Calculated properties

At the r2SCAN level, Bi at the Σ5 (310)[001] symmetric tilt grain boundary in fcc Cu (substituting on the most compressed Cu site, one solute atom per 0.81 nm²) (remark: this method missed its lab check) shows a segregation energy from substitutional solution in bulk copper (negative when the solute is bound) of -0.74 eV.